Si (silicon), substitutional indium impurity adjacent to a silicon interstitial (In_Si–Si_i), charge 0, spin 1/2, about Cs symmetry, nucleus: Si with 4 Si at 2.35 to 2.40 Å, 2.73 Å from the atom with the most spin
functional: HSE06
remark: probably depends on the cell's size
Voronoi atomic spin population ρ: 0.032 electrons
p-projected spin magnetization within the atom's PAW sphere: -0.002 electrons
integrated d spin density inside the atomic PAW sphere: 0.006 electrons